According to PBEsol, Cu-site Zn (next to 3 In and 6 Y) in intermetallic YCuIn (space group P31m) (1 in every 9 substituted) has a ΔE_sub of -0.09 eV.
According to SOGGA, Al-site In (site 4 of 5) in Al5Ga3P2As6 (space group R3m) (1 in every 15 substituted) (remark: doubtful: it includes the strain energy of another functional's geometry) has a ΔE_sub of 0.55 eV.